Computed values

Si(111):H, one H on each top Si atom, after substituting Br for 7.8 H per nm², removal of one surface atom as SiBr2(g), 1.15 nm² cell by r2SCAN+rVV10 (remark: not checked against measurements; an upper bound) => energy cost of removal at the easiest site found, with any ligands abstracted from the surface 5.88 eV
pristine monoclinic HfO2(-111) slab after swapping 5.3 O atoms per nm² for 2 Br atoms each, removal of one surface atom as HfBr4(g), 1.31 nm² cell by HSE06//r2SCAN+rVV10 (remark: not checked against measurements; a rebuilt layer, which a real surface needn't reach; an upper bound) => energy cost of removal at the easiest site found, with any ligands abstracted from the surface 1.32 eV